Calculated properties

Y2Fe2CP2 (space group C2/m) by r2SCAN => incompressibility 97 GPa
monoclinic TaBaF7 (space group P21/m, No. 11) by r2SCAN => incompressibility 46 GPa
monoclinic ZrCu2TeSeS (space group C2/m, No. 12) by r2SCAN => incompressibility 44 GPa
tetragonal Zn3Zr2Y (space group P4/mmm, No. 123) by r2SCAN => incompressibility 94 GPa
cubic ZnRhNiMg (space group F-43m, No. 216) by r2SCAN => incompressibility 147 GPa
SrLaZn2 (space group P4/mmm) by r2SCAN => incompressibility 37 GPa
monoclinic BiBaAs (space group P21/m, No. 11) by r2SCAN+rVV10 => incompressibility 35 GPa
orthorhombic Mn3C (trimanganese carbide) (space group Cmcm, No. 63) by r2SCAN => incompressibility 110 GPa
tetragonal Cu3GeTe4 (space group I-42m, No. 121) by r2SCAN+rVV10 => incompressibility 61 GPa
Sc2Pd4GaSn (space group R-3m) by r2SCAN => incompressibility 138 GPa
monoclinic ZnSr2SbAs (space group P21/m, No. 11) by r2SCAN+rVV10 => incompressibility 36 GPa
triclinic C9H10AsNO4 (space group P-1, No. 2) by r2SCAN+rVV10 => incompressibility 15 GPa
cubic RhNi4Ta (space group F-43m, No. 216) by r2SCAN => incompressibility 254 GPa
tetragonal ZnNiLaGe2 (space group P4/nmm, No. 129) by r2SCAN => incompressibility 100 GPa
Sc4AuAlC2 (space group P-6m2) by r2SCAN => incompressibility 100 GPa
tetragonal RuHfSc4 (space group P4/mmm, No. 123) by r2SCAN => incompressibility 76 GPa
orthorhombic TaTlSe3 (space group Pnma, No. 62) by r2SCAN+rVV10 => incompressibility 36 GPa
monoclinic BiCaO3 (space group P21/c, No. 14) by r2SCAN => incompressibility 124 GPa
tetragonal Ni9FeCr2 (space group P4/mmm, No. 123) by r2SCAN => incompressibility 196 GPa
monoclinic Au2Ba4AsP (space group P2/m, No. 10) by r2SCAN+rVV10 => incompressibility 30 GPa
triclinic Tl3B3S10 (space group P-1, No. 2) by r2SCAN => incompressibility 22 GPa
hexagonal Pr3WO9B (space group P63, No. 173) by r2SCAN => incompressibility 130 GPa
orthorhombic La4AsP3 (space group Cmmm, No. 65) by r2SCAN+rVV10 => incompressibility 76 GPa
orthorhombic V4Si2C (space group Pbam, No. 55) by r2SCAN => incompressibility 207 GPa